{"formula": "Ir(001) on GaN(10−10) (wurtzite structure)", "xc": "r2SCAN+rVV10", "separation between the metal and substrate slabs [angstrom]": 1.84}
{"formula": "Ag(001) on Sr-ended SrZrO3(010) (orthorhombic perovskite structure)", "xc": "r2SCAN+rVV10", "separation between the metal and substrate slabs [angstrom]": 2.64}
{"formula": "crystalline V3NbC4 on amorphous Al2O3", "xc": "r²SCAN", "remark": "a learned potential made the glass; this method failed its lab check", "effective work function of the metal on the dielectric [eV]": 4.467}
{"formula": "BaCu2S2(100)/As2Te3(100) interface", "xc": "r2SCAN+rVV10 with HSE06 band edges", "valence band offset Ev(BaCu2S2) − Ev(As2Te3) [eV]": 0.06, "conduction band offset Ec(BaCu2S2) − Ec(As2Te3) [eV]": 1.43}
{"formula": "V2H/ZnO(10-10) interface", "xc": "r2SCAN with HSE06 band edges", "remark": "this method failed its lab check", "n-type Schottky barrier height [eV]": -0.17, "p-type Schottky barrier height [eV]": 2.67}
{"formula": "VNi3/SiGe(001) interface", "xc": "r2SCAN with HSE06 band edges", "remark": "this method failed its lab check", "n-type Schottky barrier height [eV]": 0.64, "p-type Schottky barrier height [eV]": 0.39}
{"formula": "Ni(100) on top of MoO3(100)", "xc": "r2SCAN+rVV10", "remark": "this method failed a lab check: work of separation", "work per unit area to separate the interface into two free surfaces [J/m2]": 1.53}
{"formula": "TaGe2/AlN(000-1) interface", "xc": "r2SCAN with HSE06 band edges", "remark": "this method failed its lab check", "n-type Schottky barrier height [eV]": 2.29, "p-type Schottky barrier height [eV]": 3.32}